Calculated properties

Compound	Space group	Functional	Result
Ta4Ir5	I4/mmm	DFT (r2SCAN)	resistivity times mean free path along worst axis 21.9 ×10⁻¹⁶ Ω m²
LaMgAuZn2	Imm2	DFT (r2SCAN)	resistivity times mean free path along worst axis 18.2 ×10⁻¹⁶ Ω m²
Pt3AlB	R-3c	DFT (r2SCAN)	resistivity times mean free path along worst axis 19.5 ×10⁻¹⁶ Ω m²
La4Sn2Si	C2/m	DFT (r2SCAN)	resistivity times mean free path along worst axis 77.8 ×10⁻¹⁶ Ω m²; spin polarisation of current 22 %
Ba3CuAu	C2/m	r²SCAN+rVV10	resistivity times mean free path along worst axis 56.3 ×10⁻¹⁶ Ω m²; spin polarisation of current 6 %
Pd8AuSi2	P1	DFT (r2SCAN)	resistivity times mean free path along worst axis 24.0 ×10⁻¹⁶ Ω m²
Ti2Zn5Sn	Pbam	DFT (r2SCAN)	resistivity times mean free path along worst axis 18.8 ×10⁻¹⁶ Ω m²
La3Au4In4	Immm	DFT (r2SCAN)	resistivity times mean free path along worst axis 30.1 ×10⁻¹⁶ Ω m²
Sc4Ni2CuZn	R-3m	DFT (r2SCAN)	resistivity times mean free path along worst axis 11.7 ×10⁻¹⁶ Ω m²
Hf2RhGe2	P4/mbm	DFT (r2SCAN)	resistivity times mean free path along worst axis 76.4 ×10⁻¹⁶ Ω m²
Y8As4PS3	R-3m	DFT (r2SCAN)	resistivity times mean free path along worst axis 20.2 ×10⁻¹⁶ Ω m²
Y5Mn2C7	Cmmm	DFT (r2SCAN)	resistivity times mean free path along worst axis 177 ×10⁻¹⁶ Ω m²
ZrNb2Sb	Cmcm	DFT (r2SCAN)	resistivity times mean free path along worst axis 55.9 ×10⁻¹⁶ Ω m²
Ta4InSiC2	P-6m2	DFT (r2SCAN)	resistivity times mean free path along worst axis 48.3 ×10⁻¹⁶ Ω m²
ZrFe4As2	P4_2/mnm	DFT (r2SCAN)	resistivity times mean free path along worst axis 22.8 ×10⁻¹⁶ Ω m²; spin polarisation of current 11 %
Ti6Rh2N	P2_1/c	DFT (r2SCAN)	resistivity times mean free path along worst axis 19.2 ×10⁻¹⁶ Ω m²